[TASK on r²SCAN geometries] bulk GaP (F-43m) in which 3.12% of the phosphorus sites are occupied by sulfur (impurity density 7.7×10²⁰ cm⁻³), periodic array of neutral dopants, at the undoped r2SCAN lattice, no spin-orbit coupling (remark: the same calculation in HSE06 missed its lab check; the sampled k-points may miss some valleys): m*_e,opt of the undoped host at matched carrier density with jellium compensation = 0.402 m₀, unscreened plasma frequency of the undoped host with the same number of electrons in a jellium background = 1.63 eV
[DFT (r2SCAN)] bulk AlAs (F-43m) in which 1.56% of the aluminum sites are occupied by zinc (impurity density 3.4×10²⁰ cm⁻³), periodic array of neutral dopants, at the undoped r2SCAN lattice, no spin-orbit coupling (remark: the same calculation in HSE06 missed its lab check): optical m* (undoped host, RBA, same hole density p) = 0.539 m₀, rigid-band unscreened plasma energy of the pristine host at equal hole density = 0.935 eV
[HSE06 on r²SCAN geometries] F-43m SiGe with [Cd_Si] = 1.5×10²¹ cm⁻³ (6.25% of Si sites), ordered alloy, periodic array of neutral dopants, at the undoped r2SCAN lattice, no spin-orbit coupling (remark: this method missed its lab check): optical m* (undoped host, RBA, same hole density p) = 0.388 m₀, rigid-band unscreened plasma energy of the pristine host at equal hole density = 3.23 eV
[LAK on r²SCAN geometries] bulk GaP (F-43m) in which 3.12% of the gallium sites are occupied by tin (impurity density 7.7×10²⁰ cm⁻³), periodic array of neutral dopants, at the undoped r2SCAN lattice, no spin-orbit coupling (remark: the same calculation in HSE06 missed its lab check; the sampled k-points may miss some valleys): m*_e,opt of the undoped host at matched carrier density with jellium compensation = 0.443 m₀, unscreened plasma frequency of the undoped host with the same number of electrons in a jellium background = 1.55 eV
[TASK on r²SCAN+rVV10 geometries] hexagonal 2H-MoSe2 (P63/mmc) with Se sites 1% occupied by P (3.2×10²⁰ dopants/cm³), bulk layered crystal, periodic array of neutral dopants, at the undoped r2SCAN+rVV10 lattice, no spin-orbit coupling (remark: the same calculation in HSE06 missed its lab check): optical m* (undoped host, RBA, same hole density p) = 0.909 m₀, rigid-band unscreened plasma energy of the pristine host at equal hole density = 0.700 eV
[LAK on r²SCAN geometries] F-43m BAs with [Se_As] = 2.3×10²¹ cm⁻³ (6.25% of As sites), periodic array of neutral dopants, at the undoped r2SCAN lattice, no spin-orbit coupling (remark: the same calculation in HSE06 missed its lab check): electron effective mass from the plasma frequency (undoped host, rigid bands, same n) = 0.419 m₀, unscreened ħω_p (undoped host, rigid bands, same electron concentration) = 2.74 eV
[LAK on r²SCAN geometries] P-4m2 InAlP2 with 3.4×10²⁰ Si atoms/cm³ occupying 3.12% of the Al positions, ordered alloy, periodic array of neutral dopants, at the undoped r2SCAN lattice, no spin-orbit coupling (remark: the same calculation in HSE06 missed its lab check): electron effective mass from the plasma frequency (undoped host, rigid bands, same n) = 0.452 m₀, unscreened ħω_p (undoped host, rigid bands, same electron concentration) = 1.02 eV
[HSE06 on r²SCAN+rVV10 geometries] 2H-MoSe2 (P63/mmc) with Sb on 2.08% of the Se sites (6.7×10²⁰ cm⁻³), bulk layered crystal, periodic array of neutral dopants, at the undoped r2SCAN+rVV10 lattice, no spin-orbit coupling (remark: this method missed its lab check; the sampled k-points may miss some valleys): m*_h,opt of the undoped host at matched carrier density with jellium compensation = 0.884 m₀, unscreened free-carrier plasma energy of the dopant-free host under p-type jellium doping to the same carrier concentration = 1.02 eV
[HSE06 on r²SCAN+rVV10 geometries] hexagonal 2H-WSe2 (P63/mmc) with Se sites 2.08% occupied by Sb (6.7×10²⁰ dopants/cm³), bulk layered crystal, periodic array of neutral dopants, at the undoped r2SCAN+rVV10 lattice, no spin-orbit coupling (remark: this method missed its lab check): optical m* (undoped host, RBA, same hole density p) = 0.778 m₀, rigid-band unscreened plasma energy of the pristine host at equal hole density = 1.09 eV
[DFT (r2SCAN)] InAlP2:Ge (space group P-4m2) with Ge substituting 6.25% of P, [Ge_P] = 1.4×10²¹ cm⁻³, ordered alloy, periodic array of neutral dopants, at the undoped r2SCAN lattice, no spin-orbit coupling (remark: the same calculation in HSE06 missed its lab check): optical m* (undoped host, RBA, same hole density p) = 0.694 m₀, rigid-band unscreened plasma energy of the pristine host at equal hole density = 1.64 eV
[TASK on r²SCAN geometries] α-Ga2O3:Cl (R-3c) with Cl_O on 2.08% of O sites, 1.3×10²¹ cm⁻³, periodic array of neutral dopants, at the undoped r2SCAN lattice, no spin-orbit coupling (remark: the same calculation in HSE06 missed its lab check): electron effective mass from the plasma frequency (undoped host, rigid bands, same n) = 0.447 m₀, unscreened ħω_p (undoped host, rigid bands, same electron concentration) = 2.00 eV
[LAK on r²SCAN geometries] InAlP2 (P-4m2) with S on 6.25% of the P sites (1.4×10²¹ cm⁻³), ordered alloy, periodic array of neutral dopants, at the undoped r2SCAN lattice, no spin-orbit coupling (remark: the same calculation in HSE06 missed its lab check): electron effective mass from the plasma frequency (undoped host, rigid bands, same n) = 0.489 m₀, unscreened ħω_p (undoped host, rigid bands, same electron concentration) = 1.96 eV